First-principles data

r2SCAN+rVV10 gives a free-standing (001) film of 6 cation layers cut from polar orthorhombic (Pca21) Hf0.5Zr0.5O2 (polar axis c, Hf and Zr in alternate planes, with 1 HF taken up on each face per 26 Å² cell, faces named by its polarization as cut) (remark: not checked against measurements; the film left that phase as it relaxed, and what it became depends on the search) a surface excess stress per side of the slab, parallel to the 5.04 Å cell axis (negative if compressive) of -8.18 N/m, a half the slab's total excess 2D stress perpendicular to the 5.04 Å lattice vector (tensile positive) of -4.39 N/m and an excess shear stress per face along the 5.04 Å cell edge (absolute value) of 0.01 N/m.